Calculated properties

Within PBE0-1/3, Cs2LiAlCl6 (Fm-3m) (at 0.5 GPa) is found to have a calculated electronic band gap of 6.84 eV.
cubic TaCo (Pm-3m, #221) (at the lattice parameters of VCo) was studied in HSEsol, where its calculated electronic band gap equals 0.00 eV.
rhombohedral SrMgCu2 (R-3m, #166) was studied in HSE06, where its calculated electronic band gap equals 0.00 eV.
Ni5SiAs (P4/mmm) (-0.5% uniaxial strain along [001]) was studied in HSE06, where its calculated electronic band gap equals 0.00 eV.
rhombohedral Ag2TeBr6 (R-3, #148) (at the lattice parameters of Ag2TeCl6) was studied in LDA, where its calculated electronic band gap equals 1.34 eV.
orthorhombic TaPd5 (Cmmm, #65) (+2.4% (010) biaxial strain) was studied in PBEsol, where its calculated electronic band gap equals 0.00 eV.
Pt3SeS3Te2 (P3m1) (+2.4% biaxial strain in the (0001) plane, other dimensions held) was studied in HSE06+D3(BJ), where its calculated electronic band gap equals 0.00 eV.
cubic YGaF6 (Fm-3m, #225) (-2% (001) biaxial strain) was studied in DD-r2SCANH, where its calculated electronic band gap equals 13.24 eV.
rhombohedral SrAg4P2 (R-3m, #166) was studied in HISS (remark: doubtful), where its calculated electronic band gap equals 0.21 eV.
Within r2SCAN+D3(BJ), Ca3N2 (P-3m1) is found to have a calculated electronic band gap of 2.22 eV. Experimentally, Ca3N2 (α, anti-bixbyite, Ia-3) has a band gap of 1.55 eV.
orthorhombic Sr2ZrO4 (Pbam, #55) was studied in HSE06, where its calculated electronic band gap equals 5.11 eV.
Within r²SCAN, LaCoBN (P4/nmm) is found to have a calculated electronic band gap of 0.00 eV.